First-principles data

HSE06 on r2SCAN geometries run on InGaZnO4 (amorphous, low density, 5.24 g/cm³), In atom (bonded to 4 O and 1 H; to 5 O without the defect; 2.09 Å from the defect) at an O vacancy holding one H (charge -1; as H on metal; the missing O was bonded to 1 In and 2 Zn; nearest metals In at 1.7 Å, Zn at 1.8 Å, Zn at 1.9 Å, Zn at 2.5 Å and Zn at 3.2 Å) (remark: such values missed their lab check, which had only other elements; a learned potential made the glass; metals trap two of the electrons, and in HSE06 such forms are almost never as stable as charge +1) finished: ¹¹⁵In C_Q = -242 MHz